r2SCAN predicts that Ni2 Pd1 (space group P3̄m1, #164) has a density of states within about 0.2 eV of the Fermi level of 1.195 states/eV per atom, a mean Fermi velocity of 3.144 10⁵ m/s, a spin polarisation near the Fermi level of -73.95 % and a largest spin moment on one atom of 0.925 μB.

PET-OMat-S (machine-learned potential) gives As2 Co1 Ni1 Si2 (space group R3m, #160) (remark: doubtful: it relaxed to a cell whose proportions differ from the given one's by over 8%) a formation energy of -0.2 eV/atom.

optB88-vdW gives the Cu1 Pd3 Sn4(101̄0) surface (space group P3̄m1, #164) (3.6 Å thick film) (remark: doubtful: it includes the strain energy of another functional's geometry) a surface energy of 1.0 J/m2.

r2SCAN+rVV10 gives a sheet of r-BN (space group R3m) (2 layers) (remark: doubtful) an electron affinity of 0.9 eV. Experiment gives BN (cubic, F-43m) an electron affinity of -0.3 eV.

r2SCAN predicts that α-KHF2 (space group I4/mcm) has a lattice constant a of 5.607 Å, a lattice constant c of 6.704 Å, a density of 2.461 g/cm³, a mean distance to the nearest neighbour of 1.538 Å and a shortest distance between two atoms of 1.141 Å. Experimentally, KHF2 (I4/mcm) has a = 5.681, c = 6.824 Å (tetragonal) and a density of 2.37 g/cm³ (tetragonal, 298 K).

MACE-MPA-0 (machine-learned potential) gives the Cu1 Sc1 Te2(112̄0) surface (space group P3m1, #156) (6.3 Å thick film) a surface energy of 0.4 J/m2.

PBE gives the Li1 Ni1 S1 Se1(112̄0) surface (space group P3m1, #156) (3.5 Å thick film) a density of states within about 0.2 eV of the Fermi level of 0.626 states/eV per atom.

PBE+D3(BJ) gives substitutional P on the S site in ordered In₀.₇₅Ga₀.₂₅Se₀.₇₅S₀.₂₅ (space group P3m1, #156) (1 of 4 replaced) a lattice constant a of 3.946 Å, a lattice constant c of 16.25 Å, a mean distance from the doped site to its 3 nearest neighbours of 2.513 Å and a change in volume per atom of -0.507 %.

vdW-DF-cx gives a neutral S vacancy in Ge1 S1 Se1 (space group P3̄m1, #164) (54-atom supercell, referenced to the pure elements) (remark: doubtful: it includes the strain energy of another functional's geometry) a formation energy of 1.5 eV.

PBE predicts that the Au1 Y1 Zn4(112̄0) surface (space group P6/mmm, #191) (4.4 Å thick film) has a surface energy of 0.9 J/m2.

PBE gives the Au9 Hg1 Sn2(100) surface (space group C2, #5) (13.1 Å thick film) a density of states within about 0.2 eV of the Fermi level of 0.303 states/eV per atom.

PW91 gives rhombohedral nickel subsulphide (at a (0001) biaxial strain of -3%) a density of states within about 0.4 eV of the Fermi level of 0.495 states/eV per atom.

PW91 predicts that CdMn2S4 (space group Fd-3m) (remark: not the ground state) has a density of states within about 0.4 eV of the Fermi level of 0.471 states/eV per atom, a spin polarisation near the Fermi level of 78.63 % and a largest spin moment on one atom of 3.804 μB.

HSE06 gives a neutral In vacancy in wolframite-type indium orthotantalate (24-atom simulation cell) a computed widest gap near the Fermi level of 2.753 eV, a computed gap between filled and empty levels of 2.022 eV, a net spin moment of the cell of 3 μB and a largest spin moment on one atom of 0.677 μB.

PBEsol gives a substitutional Pt impurity in Rh (metallic rhodium) (1 of 27 replaced) a substitution energy of -0.1 eV.

PBEsol+U gives the Li2 Mn1 O2(0001) surface (space group P3̄m1, #164) (5.2 Å thick film) an ionization potential of 2.5 eV.